DFT results

Crystal & Symmetry & Method & Result \\
\hline
BiIrTe & No. 198 & r2SCAN shifted to the HSE06 gap & long-wavelength refractive index 4.61; high-frequency dielectric constant 21.3; optical constant n at 589 nm 5.69; direct absorption edge (α = 1 μm⁻¹) 1.24 eV; calculated absorption edge offset above Eg 0.26 eV; direct absorption edge (α = 10 μm⁻¹) 1.38 eV \\
GdCrI6 & No. 5 & r2SCAN+U+rVV10 shifted to the HSE06 gap & long-wavelength refractive index 2.28; high-frequency dielectric constant 5.19; optical constant n at 589 nm 2.83; birefringence in the long-wavelength limit 0.064; 589 nm birefringence 0.190; direct absorption edge (α = 1 μm⁻¹) 2.08 eV \\
Ba2LuPaO6 & Fm-3m & r2SCAN shifted to the HSE06 gap & long-wavelength refractive index 1.93; high-frequency dielectric constant 3.74; optical constant n at 589 nm 1.96; reciprocal dispersive power 47; direct absorption edge (α = 1 μm⁻¹) 6.13 eV; calculated absorption edge offset above Eg 0.74 eV \\
Rb3La2InS6 & No. 12 & r2SCAN+rVV10 shifted to the HSE06 gap & long-wavelength refractive index 2.20; high-frequency dielectric constant 4.82; optical constant n at 589 nm 2.32; birefringence in the long-wavelength limit 0.118; 589 nm birefringence 0.168; reciprocal dispersive power 11 \\
La2CuCoO6 & R-3 & r2SCAN+U shifted to the HSE06 gap & long-wavelength refractive index 2.86; high-frequency dielectric constant 8.19; optical constant n at 589 nm 4.23; birefringence in the long-wavelength limit 0.019; 589 nm birefringence 0.125; direct absorption edge (α = 1 μm⁻¹) 2.12 eV \\
Na2PtTeO6 & No. 163 & r2SCAN shifted to the HSE06 gap & long-wavelength refractive index 1.99; high-frequency dielectric constant 3.98; optical constant n at 589 nm 2.05; birefringence in the long-wavelength limit 0.182; 589 nm birefringence 0.208; reciprocal dispersive power 25 \\
Cu2UO2(AsO4)2 & No. 12 & r2SCAN shifted to the HSE06 gap & long-wavelength refractive index 1.83; high-frequency dielectric constant 3.33; optical constant n at 589 nm 1.86; birefringence in the long-wavelength limit 0.090; 589 nm birefringence 0.097; reciprocal dispersive power 31 \\
LiTl2SrBr5 & No. 36 & r2SCAN shifted to the HSE06 gap+SOC & long-wavelength refractive index 2.01; high-frequency dielectric constant 4.04; optical constant n at 589 nm 2.09; birefringence in the long-wavelength limit 0.064; 589 nm birefringence 0.077; reciprocal dispersive power 16 \\
Cs3NbPo4 & I-43m & r2SCAN+rVV10 shifted to the HSE06 gap & long-wavelength refractive index 2.45; high-frequency dielectric constant 6.02; optical constant n at 589 nm 2.99; direct absorption edge (α = 1 μm⁻¹) 1.69 eV; calculated absorption edge offset above Eg 0.00 eV; direct absorption edge (α = 10 μm⁻¹) 2.12 eV \\
Ba2B2O5 & No. 71 & r2SCAN shifted to the HSE06 gap & long-wavelength refractive index 1.62; high-frequency dielectric constant 2.63; optical constant n at 589 nm 1.64; birefringence in the long-wavelength limit 0.070; 589 nm birefringence 0.076; reciprocal dispersive power 52 \\
Ba2ZnB6O12 & No. 2 & r2SCAN shifted to the HSE06 gap & long-wavelength refractive index 1.64; high-frequency dielectric constant 2.71; optical constant n at 589 nm 1.66; birefringence in the long-wavelength limit 0.085; 589 nm birefringence 0.088; reciprocal dispersive power 69 \\
NaBa4CuO4(CO3)2 & I-42m & r2SCAN shifted to the HSE06 gap & long-wavelength refractive index 1.84; high-frequency dielectric constant 3.40; optical constant n at 589 nm 1.89; birefringence in the long-wavelength limit 0.075; 589 nm birefringence 0.106; reciprocal dispersive power 25 \\
K6Ti2OS6 & No. 14 & r2SCAN+rVV10 shifted to the HSE06 gap & long-wavelength refractive index 1.93; high-frequency dielectric constant 3.73; optical constant n at 589 nm 2.02; birefringence in the long-wavelength limit 0.067; 589 nm birefringence 0.085; reciprocal dispersive power 13 \\
Ac2Cu2O5 & C2/m & r2SCAN shifted to the HSE06 gap & long-wavelength refractive index 2.32; high-frequency dielectric constant 5.38; optical constant n at 589 nm 2.57; birefringence in the long-wavelength limit 0.860; 589 nm birefringence 1.314; direct absorption edge (α = 1 μm⁻¹) 3.10 eV \\
RbLiAc2S4 & No. 63 & r2SCAN+rVV10 shifted to the HSE06 gap & long-wavelength refractive index 2.11; high-frequency dielectric constant 4.47; optical constant n at 589 nm 2.20; birefringence in the long-wavelength limit 0.035; 589 nm birefringence 0.043; reciprocal dispersive power 17 \\
La2ZnRhO6 & P21/c & r2SCAN shifted to the HSE06 gap & long-wavelength refractive index 2.65; high-frequency dielectric constant 7.01; optical constant n at 589 nm 1.28; birefringence in the long-wavelength limit 0.236; 589 nm birefringence 1.071; direct absorption edge (α = 1 μm⁻¹) 1.57 eV \\
Fe2Ge3O8 & No. 12 & r2SCAN+U shifted to the HSE06 gap & long-wavelength refractive index 1.92; high-frequency dielectric constant 3.69; optical constant n at 589 nm 1.96; birefringence in the long-wavelength limit 0.032; 589 nm birefringence 0.034; direct absorption edge (α = 1 μm⁻¹) 3.84 eV \\
CsHSO4 & P21/m & r2SCAN shifted to the HSE06 gap & long-wavelength refractive index 1.55; high-frequency dielectric constant 2.40; optical constant n at 589 nm 1.56; birefringence in the long-wavelength limit 0.057; 589 nm birefringence 0.059; reciprocal dispersive power 81 \\
KInCl2 & No. 123 & r2SCAN+rVV10 shifted to the HSE06 gap & long-wavelength refractive index 2.00; high-frequency dielectric constant 4.01; optical constant n at 589 nm 2.20; birefringence in the long-wavelength limit 0.002; 589 nm birefringence 0.065; direct absorption edge (α = 1 μm⁻¹) 2.24 eV \\
Cs2Te4O9 & No. 122 & r2SCAN shifted to the HSE06 gap & long-wavelength refractive index 1.96; high-frequency dielectric constant 3.86; optical constant n at 589 nm 2.03; birefringence in the long-wavelength limit 0.007; 589 nm birefringence 0.008; reciprocal dispersive power 21 \\
C22H16N2O12 & P-1 & r2SCAN+rVV10 shifted to the HSE06 gap & long-wavelength refractive index 1.77; high-frequency dielectric constant 3.12; optical constant n at 589 nm 1.81; birefringence in the long-wavelength limit 0.414; 589 nm birefringence 0.457; reciprocal dispersive power 25 \\
MnAl2Te4 & No. 111 & r2SCAN+rVV10 shifted to the HSE06 gap & long-wavelength refractive index 2.62; high-frequency dielectric constant 6.87; optical constant n at 589 nm 2.88; birefringence in the long-wavelength limit 0.034; 589 nm birefringence 0.040; direct absorption edge (α = 1 μm⁻¹) 2.24 eV \\
C20H16Cl4 & No. 2 & r2SCAN+rVV10 shifted to the HSE06 gap & long-wavelength refractive index 1.83; high-frequency dielectric constant 3.34; optical constant n at 589 nm 1.87; birefringence in the long-wavelength limit 0.248; 589 nm birefringence 0.279; reciprocal dispersive power 25 \\
C15H12N2O3 & No. 4 & r2SCAN+rVV10 shifted to the HSE06 gap & long-wavelength refractive index 1.71; high-frequency dielectric constant 2.92; optical constant n at 589 nm 1.75; birefringence in the long-wavelength limit 0.135; 589 nm birefringence 0.157; reciprocal dispersive power 27 \\
AgAlI4 & No. 82 & r2SCAN+rVV10 shifted to the HSE06 gap & long-wavelength refractive index 2.04; high-frequency dielectric constant 4.17; optical constant n at 589 nm 2.11; birefringence in the long-wavelength limit 0.010; 589 nm birefringence 0.009; reciprocal dispersive power 21 \\
RbTlIBr & No. 123 & r2SCAN shifted to the HSE06 gap+SOC & long-wavelength refractive index 1.98; high-frequency dielectric constant 3.94; optical constant n at 589 nm 2.10; birefringence in the long-wavelength limit 0.169; 589 nm birefringence 0.245; reciprocal dispersive power 9.4 \\
Rb4In2S5 & No. 2 & r2SCAN+rVV10 shifted to the HSE06 gap & long-wavelength refractive index 1.98; high-frequency dielectric constant 3.91; optical constant n at 589 nm 2.06; birefringence in the long-wavelength limit 0.084; 589 nm birefringence 0.101; reciprocal dispersive power 16 \\
PbBi2S4 & Pnma & r2SCAN+rVV10 shifted to the HSE06 gap & long-wavelength refractive index 3.56; high-frequency dielectric constant 12.7; optical constant n at 589 nm 4.55; birefringence in the long-wavelength limit 0.133; 589 nm birefringence 0.108; direct absorption edge (α = 1 μm⁻¹) 1.91 eV \\
PdCl4 & No. 15 & r2SCAN+rVV10 shifted to the HSE06 gap & long-wavelength refractive index 2.66; high-frequency dielectric constant 7.07; optical constant n at 589 nm 3.72; birefringence in the long-wavelength limit 0.212; 589 nm birefringence 0.751; direct absorption edge (α = 1 μm⁻¹) 1.92 eV \\
C12H16Br2N4NiO4 & No. 14 & r2SCAN+rVV10 shifted to the HSE06 gap & long-wavelength refractive index 1.73; high-frequency dielectric constant 2.99; optical constant n at 589 nm 1.76; birefringence in the long-wavelength limit 0.265; 589 nm birefringence 0.290; reciprocal dispersive power 31 \\
Fr3Lu(PO4)2 & No. 164 & r2SCAN shifted to the HSE06 gap & long-wavelength refractive index 1.73; high-frequency dielectric constant 3.01; optical constant n at 589 nm 1.75; birefringence in the long-wavelength limit 0.032; 589 nm birefringence 0.034; reciprocal dispersive power 62 \\
(NH4)2CO3·H2O & No. 62 & r2SCAN+rVV10 shifted to the HSE06 gap & long-wavelength refractive index 1.47; high-frequency dielectric constant 2.16; optical constant n at 589 nm 1.48; birefringence in the long-wavelength limit 0.078; 589 nm birefringence 0.083; reciprocal dispersive power 71 \\